DFT results

Q: What does optB86b-vdW give for 2L MoSe$_2$ (R-type, midpoint of the AbA BcB → AbA CaC path) (at +2% biaxial strain, sites lettered from the bottom, anions in capitals) (remark: not checked against measurements; sensitive to the choice of valence shells)?
A: The total energy relative to the AbA BcB configuration is 18.47 meV per unit cell and the spacing of the atomic planes bounding the van der Waals gap is 3.254 Å.

Q: What does r2SCAN+rVV10 give for a bilayer of WSSe (S-W-Se from the bottom) on MoSSe (Se-Mo-S from the bottom) midway between AbA BcB and AbA CaC stacking (sites lettered from the bottom, anions in capitals, strained to a common lattice) (remark: not checked against measurements)?
A: The total energy relative to the AbA BcB configuration is 14.95 meV per unit cell, the spacing of the atomic planes bounding the van der Waals gap is 3.184 Å and the dipole potential step (upper vacuum relative to lower vacuum) is 8.0 mV.